{"formula": "transition state 1 of the Si(NH2)2(OH)-NHSiH3 + HF2⁻ reaction in water (Si-N cleavage, silicon nitride cluster model)", "case": "3 further explicit waters, etchant at 1 mol/L, associative path; at this point: Si-F forms", "xc": "ωB97M-V/SMD//B3LYP-D4", "Si-N Wiberg bond order (bond to the leaving group)": 0.81, "intrinsic atomic orbital charge on the central Si [e]": 1.81, "intrinsic atomic orbital charge on the leaving N [e]": -1.19, "Si-F Wiberg bond order (forming bond)": 0.13}
{"formula": "single gas-phase pair of neutral Be and Au atoms", "case": "lowest-energy electronic solution found, vs. two non-interacting atoms", "xc": "scalar-relativistic CCSD(T)", "remark": "not checked against measurements", "interaction energy (1.6 Å apart) [eV]": 0.262, "interaction energy (1.8 Å apart) [eV]": -1.513}
{"formula": "hexagonal SrNi2Ge", "sg": "P6_3/mmc", "xc": "PBEsol", "remark": "not checked against measurements", "product ρλ of resistivity and mean free path (constant mean free path, along a) [×10⁻¹⁶ Ω m²]": 7.32, "product ρλ of resistivity and mean free path (constant mean free path, along c) [×10⁻¹⁶ Ω m²]": 76.3, "product ρλ of resistivity and mean free path (constant mean free path, averaged over directions) [×10⁻¹⁶ Ω m²]": 10.5}
{"formula": "amorphous Ta2O5 with 4.7 OH per nm²", "case": "reaction Mo(PhEt)2 → Mo(PhEt)* + PhEt (Mo(PhEt)2 = bis(ethylbenzene)molybdenum), 1.27 nm² cell, gas at 10 Pa", "xc": "transition-state theory on optB88-vdW//r2SCAN+rVV10", "remark": "r2SCAN+rVV10 missed its lab check on sticking probabilities; a lower path may exist; crowded by its periodic images; from a constrained structure, not a true saddle; one patch of a glass that a learned potential made; the slab has a lower form; with estimated vibrations", "log10 of the rate constant of the reaction from the adsorbed state in s⁻¹ (250 °C)": -10.3}
{"formula": "amorphous In-Ga-Zn oxide (In:Ga:Zn = 1:3:2)", "case": "Zn atom (bonded to 5 O; to 4 O without the defect; 3.33 Å from the defect) at an O vacancy (charge 0; the missing O was bonded to 3 Ga; nearest metals Ga at 1.4 Å, Ga at 1.6 Å, Ga at 3.3 Å, Zn at 3.3 Å and Zn at 3.3 Å)", "xc": "r2SCAN", "remark": "such values missed their lab check; a learned potential made the glass", "quadrupole coupling C_Q of ⁶⁷Zn [MHz]": 28.0, "field-gradient asymmetry η": 0.31}
{"formula": "Na atom inserted into amorphous Y2Si2O7", "case": "E_F halfway between the valence and conduction band edges", "xc": "HSE06 on r2SCAN geometries", "remark": "not checked against measurements; a learned potential made the glass", "most stable charge state [e]": 1}
{"formula": "polar orthorhombic (Pca21) Hf0.5Zr0.5O2 with Gd on 12.5% of the cation sites and compensating vacancies on 3.12% of the O sites", "case": "(111) film at 0% biaxial strain, one quasi-random Hf14Zr14Gd4O62 cell", "xc": "HSE06 on r2SCAN+rVV10 geometries", "remark": "not checked against measurements; 4f levels left out", "theoretical band gap (counting any defect levels) [eV]": 5.27}
{"formula": "adsorbed CH3CH2CH2 on Ru(10-11)", "xc": "RPBE//rev-vdW-DF2", "remark": "the same calculation in rev-vdW-DF2 missed its lab check", "formation energy (against CH4(g) and H2(g)) [eV]": 2.30}
{"formula": "cubic boron nitride", "case": "silicon–hydrogen complex (Si_B–H_i), charge 0, atom: Si with 1 H at 1.41 Å and 4 N at 1.71 to 1.76 Å, part of the defect", "xc": "PBEsol ΔSCF on r2SCAN geometries", "remark": "such values missed their lab check; the frozen core may make Si's shifts 10 to 20% too large", "core-level Si 2p binding-energy shift (relative to Si on B's site at charge +1) [eV]": -1.78}
{"formula": "gallium monophosphide (GaP)", "case": "oxygen–zinc complex (OP–ZnGa), overall spin moment 0 μB when the defect charge is 0, 1 μB when it is -1", "xc": "HISS + one-dimensional multiphonon theory with HSE06 coupling", "remark": "one charge is never the lowest (negative U); one vibration describes it poorly; from an extrapolated curve; such values missed their lab check badly, and real capture can be far faster", "direct multiphonon capture cross-section at 300 K (electron capture at charge 0) [cm²]": 1e-13}
{"formula": "elementary step MoO2Br2* → MoO2Br* + Br* on O-covered Mo(110) with 6.2 preadsorbed O atoms per nm²", "case": "1.12 nm² of surface per periodic cell", "xc": "harmonic transition-state theory on RPBE//rev-vdW-DF2", "remark": "the layer rearranges into a higher form than its reference, and a lower one may exist; may be too fast, as any rise to the separated fragments isn't counted", "log10 of the reaction probability per collision from the gas (300 °C, if the layer doesn't block it)": 0.0}
{"formula": "monoclinic hafnium(IV) oxide", "sg": "P2_1/c", "case": "interstitial tungsten atom (W_i), charge +2, atom: Hf with 7 O at 2.04 to 2.31 Å and 1 W at 2.55 Å, 2.5 Å from the defect", "xc": "r2SCAN ΔSCF", "remark": "such values missed their lab check, which had only other elements; the frozen core may make Hf's shifts 10 to 20% too large; less sure, as charge may have moved towards the hole", "core-level Hf 4f binding-energy shift (relative to the perfect crystal) [eV]": -0.71, "final-state (screening) part of the Hf 4f shift (relative to the perfect crystal) [eV]": -0.43}